HSE06 hybrid DFT run on c-Si, B(Si)-C(i) pair, charge 0, spin 1/2, about C2v symmetry, nucleus: Si with 1 B at 2.04 Å and 3 Si at 2.34 to 2.39 Å, 2.97 Å from the atom with the most spin, mean of 2 alike finished: net spin on the atom (in its Voronoi cell) = 0.060 electrons, net s spin on the atom (in its PAW sphere) = 0.014 electrons, net p spin on the atom (in its PAW sphere) = 0.025 electrons